Computed values

Compound & Symmetry & System & Functional & Remark & Result \\
\hline
Al2 Ni1 Ru2 Ti1 & P4mm, tetragonal & hafnium incorporated on the titanium sublattice, 1 in every 4 substituted & r2SCAN+SOC & - & substitution energy 0.33 eV \\
Al5 Co4 Pt1 (110) surface & P4/mmm, tetragonal & 7.9-Å-thick slab & LDA & doubtful: it includes the strain energy of another functional's geometry & surface energy 2.55 J/m^2 \\
Al5 W1 & C2/c, monoclinic & tantalum incorporated on the tungsten sublattice, 1 in every 6 substituted & HSE06 & - & DOS near EF (about ±0.4 eV) 0.190 states/eV per atom \\
L12 TiPt3 & Pm-3m, cubic & - & r2SCAN+SOC & - & DOS near EF (about ±0.2 eV) 0.349 states/eV per atom; mean magnitude of the group velocity on the Fermi surface 2.674 10⁵ m/s \\
ZrNiBi & Cmcm & sheet, 1 layer & rVV10 & - & work function φ 4.25 eV \\
Te8 Ti3 V1 & R-3m, rhombohedral & neutral tellurium on the titanium site, supercell of 24 atoms & HSE06+D3(BJ) & - & total spin moment ms of the cell 3.776 Bohr magnetons; maximum local spin moment 2.082 Bohr magnetons \\
ScAuAg & P4/nmm & (100) surface, 8.8 Å film & WC & - & DOS near EF (about ±0.2 eV) 0.585 states/eV per atom \\
Ca1 Ga1 In1 Pd2 & P4/nmm, tetragonal & - & PET-OMat-S (machine-learned potential) & - & single-crystal elastic constant C44 21.63 GPa; Poisson's ratio (Voigt–Reuss–Hill average) 0.394; isotropic aggregate VP 3.760 km s⁻¹; transverse sound velocity vt of the polycrystalline aggregate 1.571 km s⁻¹; Debye temperature derived from elastic moduli 191.8 K \\
P2 Sb1 Sr4 & I-42d, tetragonal & - & r2SCAN & - & unit cell dimension a 9.567 Å; lattice parameter c 9.439 Å \\
Ca2 Gd1 O3 & C2/m, monoclinic & tantalum incorporated on the calcium sublattice, 1 in every 8 substituted & PBEsol & - & substitution energy 3.57 eV \\
Ni3 Rh2 (10-11) surface & R-3m, rhombohedral & 6.7-Å-thick slab & PBEsol & - & net magnetic moment μ 0.57 μ_B/atom \\
C1 S5 Ta4 & C2/m, monoclinic & - & MS1 & - & DOS near EF (about ±0.2 eV) 0.183 states/eV per atom \\
Se4 Zr5 (110) surface & I4/m, tetragonal & 21.9-Å-thick slab & PBEsol & - & surface energy 0.61 J/m^2 \\
AlB2-type CrB2 (11-20) surface & - & 5.9-Å-thick slab & PBEsol & - & DOS near EF (about ±0.2 eV) 0.412 states/eV per atom; spin polarization near the Fermi level -11.16 %; maximum local spin moment 0.630 Bohr magnetons \\
Br5 P1 Sr4 & C2/m, monoclinic & - & MACE-MPA-0+D3(BJ) (machine-learned potential) & - & mean atomic volume 34.3 Å3/atom \\
Rb4SeTe & R-3m & - & LDA & - & theoretical minimum direct band gap 1.395 eV \\